Calculated properties

Task: estimate the r²SCAN result for IrRu<sub>5</sub>MoW [Amm2].
Answer: lattice parameter a 4.346 Å, lattice constant b 5.483 Å, c-axis lattice parameter 9.487 Å, crystallographic density D<sub>x</sub> 14.36 g/cm³ and mean distance to the closest neighbouring atom 2.681 Å

Q: What does rev-vdW-DF2 give for CuO [Cmce] (remark: doubtful)?
A: The density of states N(E) averaged over approximately E<sub>F</sub> ± 0.2 eV is 0.873 states/eV per atom.

Q: What does optB86b-vdW give for Ni<sub>2</sub>PdCoGe<sub>4</sub> [Pm] (uniaxial strain ∥ [100]: -1.5%)?
A: The density of states N(E) averaged over approximately E<sub>F</sub> ± 0.2 eV is 0.320 states/eV per atom.

Task: estimate the PBE result for GaInAsSb [R3m].
Answer: polycrystalline shear modulus in the Voigt-Reuss-Hill approximation 26.64 GPa, isotropic Young's modulus in the Voigt–Reuss–Hill (VRH) scheme 67.08 GPa, C<sub>11</sub> 86.65 GPa, C<sub>12</sub> 29.21 GPa, C<sub>13</sub> 22.98 GPa and C<sub>33</sub> 94.19 GPa

Q: What does PBEsol give for PtSr<sub>2</sub>SO<sub>6</sub> [I4/m]?
A: The calculated minimum direct band gap is 1.625 eV.

Task: estimate the r²SCAN result for In<sub>3</sub>Au<sub>2</sub>Pd [R3m] (at a pressure of 2 GPa).
Answer: volumetric strain -2.131 %

Task: estimate the PBE result for cubic RuCaO<sub>3</sub> [Pm-3m] (remark: doubtful).
Answer: density of states N(E) averaged over approximately E<sub>F</sub> ± 0.2 eV 0.434 states/eV per atom

Q: What does PBE give for GaAgPtMg [F-43m] (at a pressure of 2 GPa)?
A: The volume is 16.3 Å^3/atom.

Task: estimate the PET-MAD-S 1.6 (machine-learned potential) result for Ti<sub>3</sub>Hf<sub>2</sub>N<sub>5</sub> [I4/mmm] (uniaxial strain ∥ [100]: +0.75%).
Answer: E(ε) − E(0) 0.593 meV atom⁻¹ and stress along the uniaxial loading direction (positive for tension) 2.379 GPa

Q: What does PET-MAD-S 1.6+D3(BJ) (machine-learned potential) give for ScGaN2 [P4/mmm] (+1.6% uniaxial strain along [110])?
A: The E(ε) − E(0) is 2.605 meV atom⁻¹ and the stress along the uniaxial loading direction (positive for tension) is 4.864 GPa.

Task: estimate the PBEsol result for Al<sub>5</sub>BN<sub>6</sub> [P3m1].
Answer: volume 9.8 Å^3/atom

Q: What does MACE-MPA-0 (machine-learned potential) give for ScInCu<sub>2</sub>O<sub>4</sub> [P-3m1]?
A: The C<sub>44</sub> is 15.25 GPa, the Poisson's ratio from the Hill-averaged bulk and shear moduli is 0.366, the longitudinal wave velocity of the polycrystalline aggregate is 5.684 km s⁻¹, the v<sub>t</sub> (polycrystal) is 2.611 km s⁻¹ and the Debye temperature Θ<sub>D</sub> from the average sound velocity is 365.8 K.